We ran DFT-HSE06 on Sn incorporated on the Si sublattice neighboring Sn incorporated on the Si sublattice (Sn_Si–Sn_Si) in α-quartz silicon(IV) oxide (P3221) (charge -1, spin 1/2, about C1 symmetry, nucleus: O with 1 Si at 1.59 Å and 1 Sn at 1.95 Å, 3.04 Å from the atom with the most spin) (remark: a lower, rearranged state exists) and found that its isotropic ¹⁷O HFCC is -19.4 MHz, its anisotropic ¹⁷O hyperfine coupling constant b (A∥ = a + 2b) is -1.95 MHz, its oxygen-17 quadrupole coupling constant (QCC) is -4.96 MHz, its EFG asymmetry parameter η is 0.51, its net unpaired spin inside the atomic Voronoi polyhedron is 0.013 electrons and its spin-up minus spin-down s occupation in the atom's PAW sphere is 0.002 electrons.

When C incorporated on the N sublattice neighboring B incorporated on the Si sublattice (C_N–B_Si) in disilicon dinitride oxide (Cmc21) (charge -1, spin 1/2, about C1 symmetry, nucleus: O with 2 Si at 1.62 to 1.64 Å, 2.8 Å from the atom with the most spin) is calculated with DFT-HSE06, the isotropic ¹⁷O HFCC is -21.4 MHz, the anisotropic ¹⁷O hyperfine coupling constant b (A∥ = a + 2b) is -2.79 MHz, the oxygen-17 quadrupole coupling constant (QCC) is -5.32 MHz, the EFG asymmetry parameter η is 0.06, the net unpaired spin inside the atomic Voronoi polyhedron is 0.021 electrons and the spin-up minus spin-down s occupation in the atom's PAW sphere is 0.002 electrons.

We ran DD-PBE0 on HSE06 geometries on N incorporated on the O sublattice neighboring Al incorporated on the Hf sublattice (N_O–Al_Hf) in ordered Hf0.5Zr0.5O2 (Pc) (polar orthorhombic phase, Hf and Zr in alternate (001) planes, charge -1, spin 1/2, on the O site with 2 Hf and 1 Zr at a mean 2.11 Å, about C1 symmetry, nucleus: O with 2 Hf at 2.02 to 2.16 Å and 1 Zr at 2.16 Å, 2.69 Å from the atom with the most spin) (remark: this charge is never the stable one) and found that its isotropic ¹⁷O HFCC is -14.8 MHz, its anisotropic ¹⁷O hyperfine coupling constant b (A∥ = a + 2b) is -7.45 MHz, its oxygen-17 quadrupole coupling constant (QCC) is 1.52 MHz and its net unpaired spin inside the atomic Voronoi polyhedron is 0.044 electrons.

We ran DFT-HSE06 on Zn on Y's site in cubic Y2O3 (Ia-3) (charge -2, spin 1/2, on the Y site with 6 O at a mean 2.28 Å, about C1 symmetry, nucleus: O with 1 Zn at 2.00 Å and 3 Y at 2.24 to 2.29 Å, 2.0 Å from the atom with the most spin) (remark: this charge is never the stable one) and found that its isotropic ¹⁷O HFCC is -40.6 MHz, its anisotropic ¹⁷O hyperfine coupling constant b (A∥ = a + 2b) is -6.80 MHz, its oxygen-17 quadrupole coupling constant (QCC) is -2.55 MHz, its EFG asymmetry parameter η is 0.13, its net unpaired spin inside the atomic Voronoi polyhedron is 0.050 electrons and its spin-up minus spin-down s occupation in the atom's PAW sphere is 0.005 electrons.

We ran DFT-HSE06 on Co incorporated on the La sublattice (Co_La) in hexagonal lanthanum sesquioxide (P-3m1) (charge -1, spin 3/2, about C3v symmetry, nucleus: O with 5 La at 2.41 to 2.82 Å, 3.55 Å from the atom with the most spin, mean of 3 alike) and found that its isotropic ¹⁷O HFCC is -0.24 MHz, its anisotropic ¹⁷O hyperfine coupling constant b (A∥ = a + 2b) is -0.34 MHz, its oxygen-17 quadrupole coupling constant (QCC) is 1.44 MHz, its EFG asymmetry parameter η is 0.14, its net unpaired spin inside the atomic Voronoi polyhedron is 0.002 electrons and its p contribution to the site's PAW-sphere spin magnetisation is 0.002 electrons.

We ran r2SCAN on HSE06 geometries on Zn incorporated on the Al sublattice neighboring Ga incorporated on the Al sublattice (Zn_Al–Ga_Al) in alpha-aluminum(III) oxide (R-3c) (charge +1, spin 1, about C1 symmetry, nucleus: O with 3 Al at 1.89 to 2.03 Å and 1 Zn at 2.23 Å, with the most spin) (remark: HSE06, which gave the structure, may spread the hole too far; in a test radical the isotropic part was over 25% off the all-electron value) and found that its isotropic ¹⁷O HFCC is -30.0 MHz and its anisotropic ¹⁷O hyperfine coupling constant b (A∥ = a + 2b) is -38.0 MHz.

When Ca incorporated on the Ga sublattice neighboring Al incorporated on the Ga sublattice (Ca_Ga–Al_Ga) in β-gallium sesquioxide (charge +1, spin 1, on the Ga site with 6 O at a mean 2.00 Å and the Ga site with 6 O at a mean 2.00 Å, about C1 symmetry, nucleus: O with 2 Ga at 1.87 to 1.88 Å and 1 Al at 1.90 Å, 5.41 Å from the atom with the most spin) is calculated with DFT-HSE06, the isotropic ¹⁷O HFCC is -8.36 MHz, the anisotropic ¹⁷O hyperfine coupling constant b (A∥ = a + 2b) is -7.07 MHz, the oxygen-17 quadrupole coupling constant (QCC) is 5.76 MHz, the EFG asymmetry parameter η is 0.11, the net unpaired spin inside the atomic Voronoi polyhedron is 0.080 electrons and the spin-up minus spin-down s occupation in the atom's PAW sphere is 0.003 electrons.

We ran r2SCAN on HSE06 geometries on Mg on In's site next to N on O's site in bixbyite In2O3 (Ia-3) (charge +1, spin 1/2, on the In site with 6 O at a mean 2.19 Å, about C1 symmetry, nucleus: O with 1 N at 1.37 Å and 1 Mg at 2.12 Å, 1.37 Å from the atom with the most spin) (remark: in a test radical the isotropic part was over 25% off the all-electron value) and found that its isotropic ¹⁷O HFCC is -39.6 MHz and its anisotropic ¹⁷O hyperfine coupling constant b (A∥ = a + 2b) is -40.9 MHz.

When N incorporated on the O sublattice neighboring Ag incorporated on the Zn sublattice (N_O–Ag_Zn) in wurtzite zinc monoxide (P63mc) (charge +2, spin 1, about Cs symmetry, nucleus: O with 4 Zn at 1.91 to 2.06 Å, 4.68 Å from the atom with the most spin) is calculated with PBEsol on HSE06 geometries, the isotropic ¹⁷O HFCC is 2.61 MHz, the anisotropic ¹⁷O hyperfine coupling constant b (A∥ = a + 2b) is 0.73 MHz and the net unpaired spin inside the atomic Voronoi polyhedron is -0.007 electrons.

When Bi on Hf's site in HfSiO4 (I41/amd) (charge 0, spin 1/2, about D2d symmetry, nucleus: O with 1 Si at 1.62 Å and 2 Hf at 2.09 to 2.29 Å, 4.57 Å from the atom with the most spin, mean of 4 alike) is calculated with r2SCAN on HSE06 geometries (remark: in a test radical the isotropic part was over 25% off the all-electron value), the isotropic ¹⁷O HFCC is -6.75 MHz and the anisotropic ¹⁷O hyperfine coupling constant b (A∥ = a + 2b) is -3.10 MHz.

When C incorporated on the O sublattice neighboring C incorporated on the O sublattice (C_O–C_O) in hafnium(IV) oxide (Pca21) (charge -1, spin 1/2, on the O site with 4 Hf at a mean 2.18 Å and the O site with 4 Hf at a mean 2.18 Å, about C1 symmetry, nucleus: O with 4 Hf at 2.12 to 2.22 Å, 2.83 Å from the atom with the most spin) is calculated with PBEsol on HSE06 geometries (remark: the electron may be partly the host's own), the isotropic ¹⁷O HFCC is -5.86 MHz, the anisotropic ¹⁷O hyperfine coupling constant b (A∥ = a + 2b) is -1.62 MHz, the oxygen-17 quadrupole coupling constant (QCC) is -1.37 MHz and the net unpaired spin inside the atomic Voronoi polyhedron is 0.012 electrons.

We ran DFT-HSE06 on Mn on Zr's site in monoclinic ZrO2 (P21/c) (charge 0, spin 3/2, about C1 symmetry, nucleus: O with 1 Mn at 1.85 Å and 2 Zr at 2.10 Å, 1.85 Å from the atom with the most spin) and found that its isotropic ¹⁷O HFCC is 0.81 MHz, its anisotropic ¹⁷O hyperfine coupling constant b (A∥ = a + 2b) is 6.27 MHz, its oxygen-17 quadrupole coupling constant (QCC) is -5.42 MHz, its EFG asymmetry parameter η is 0.36, its net unpaired spin inside the atomic Voronoi polyhedron is -0.049 electrons and its spin-up minus spin-down s occupation in the atom's PAW sphere is -0.001 electrons.

We ran DD-PBE0 on HSE06 geometries on O incorporated on the As sublattice neighboring Be incorporated on the Ga sublattice (O_As–Be_Ga) in ZB gallium monoarsenide (charge -1, spin 1/2, about Cs symmetry, nucleus: O with 1 Be at 1.62 Å and 2 Ga at 2.02 Å, part of the defect, 3.08 Å from the atom with the most spin) (remark: this charge is never the stable one) and found that its isotropic ¹⁷O HFCC is -109 MHz, its anisotropic ¹⁷O hyperfine coupling constant b (A∥ = a + 2b) is -7.32 MHz, its oxygen-17 quadrupole coupling constant (QCC) is 5.69 MHz and its net unpaired spin inside the atomic Voronoi polyhedron is 0.080 electrons.

We ran DD-PBE0 on HSE06 geometries on Fe incorporated on the Mg sublattice (Fe_Mg) in rock-salt magnesium monoxide (charge 0, spin 2, about C2h symmetry, nucleus: O with 5 Mg at 2.06 to 2.10 Å and 1 Fe at 2.15 Å, 2.15 Å from the atom with the most spin, mean of 4 alike) and found that its isotropic ¹⁷O HFCC is -9.42 MHz, its anisotropic ¹⁷O hyperfine coupling constant b (A∥ = a + 2b) is -1.82 MHz, its oxygen-17 quadrupole coupling constant (QCC) is -0.68 MHz and its net unpaired spin inside the atomic Voronoi polyhedron is 0.042 electrons.

We ran DD-PBE0 on HSE06 geometries on Pd on Ti's site in rutile TiO2 (P42/mnm) (charge -2, spin 1, about D2h symmetry, nucleus: O with 3 Ti at 1.95 to 1.96 Å, 4.55 Å from the atom with the most spin, mean of 2 alike) and found that its isotropic ¹⁷O HFCC is -0.89 MHz, its anisotropic ¹⁷O hyperfine coupling constant b (A∥ = a + 2b) is -0.47 MHz, its oxygen-17 quadrupole coupling constant (QCC) is 1.25 MHz and its net unpaired spin inside the atomic Voronoi polyhedron is 0.005 electrons.

When a missing O atom neighboring a missing O atom (V_O–V_O) in zircon (ZrSiO4) (charge -3, spin 1/2, about C1 symmetry, nucleus: O with 1 Si at 1.62 Å and 2 Zr at 2.11 to 2.28 Å, 2.28 Å from the atom with the most spin) is calculated with DD-PBE0 on HSE06 geometries, the isotropic ¹⁷O HFCC is -5.10 MHz, the anisotropic ¹⁷O hyperfine coupling constant b (A∥ = a + 2b) is -3.83 MHz, the oxygen-17 quadrupole coupling constant (QCC) is -3.16 MHz and the net unpaired spin inside the atomic Voronoi polyhedron is 0.040 electrons.

We ran DD-PBE0 on HSE06 geometries on Ru incorporated on the Sn sublattice (Ru_Sn) in rutile tin(IV) oxide (P42/mnm) (charge 0, spin 1, about D2h symmetry, nucleus: O with 1 Ru at 1.99 Å and 2 Sn at 2.10 Å, 1.99 Å from the atom with the most spin, mean of 2 alike) and found that its isotropic ¹⁷O HFCC is -0.79 MHz, its anisotropic ¹⁷O hyperfine coupling constant b (A∥ = a + 2b) is -4.86 MHz, its oxygen-17 quadrupole coupling constant (QCC) is 6.45 MHz and its net unpaired spin inside the atomic Voronoi polyhedron is 0.088 electrons.

We ran DD-PBE0 on HSE06 geometries on a missing Ge atom neighboring F incorporated on the O sublattice (V_Ge–F_O) in alpha-quartz germanium(IV) oxide (charge 0, spin 1/2, about C1 symmetry, nucleus: O with 1 O at 1.45 Å and 1 Ge at 1.81 Å, part of the defect, 2.86 Å from the atom with the most spin) and found that its isotropic ¹⁷O HFCC is -6.10 MHz, its anisotropic ¹⁷O hyperfine coupling constant b (A∥ = a + 2b) is -2.14 MHz, its oxygen-17 quadrupole coupling constant (QCC) is -18.6 MHz and its net unpaired spin inside the atomic Voronoi polyhedron is 0.011 electrons.

We ran r2SCAN on HSE06 geometries on Mn on Ti's site in tetragonal SrTiO3 (I4/mcm) (charge -1, spin 2, about C1 symmetry, nucleus: O with 1 Ti at 1.93 Å, 1 Mn at 1.94 Å and 4 Sr at 2.71 to 2.79 Å, 1.94 Å from the atom with the most spin) (remark: some of the distortion may be the host's own; in a test radical the isotropic part was over 25% off the all-electron value) and found that its isotropic ¹⁷O HFCC is -1.11 MHz and its anisotropic ¹⁷O hyperfine coupling constant b (A∥ = a + 2b) is 1.45 MHz.

When an interstitial N atom (N_i) in indium gallium zinc oxide (P2/m) (Ga and Zn ordered in rows, charge 0, spin 1/2, about Cs symmetry, nucleus: O with 1 N at 1.34 Å and 2 In at 2.15 Å, 1.34 Å from the atom with the most spin) is calculated with r2SCAN on HSE06 geometries (remark: in a test radical the isotropic part was over 25% off the all-electron value), the isotropic ¹⁷O HFCC is -31.9 MHz and the anisotropic ¹⁷O hyperfine coupling constant b (A∥ = a + 2b) is -34.1 MHz.